Simulation summary

With DFT-r2SCAN, we obtain for SrIrCd2 (Cm) a density of states within about 0.4 eV of the Fermi energy of 0.488 states/eV per atom and a maximum phonon frequency at Γ (simulation cell) of 179.7 cm-1.

Calculations on KNaCdS2 (I-4m2) with DFT (LDA) (remark: doubtful: it includes the strain energy of another functional's geometry) yield an enthalpy of formation of -0.96 eV/atom.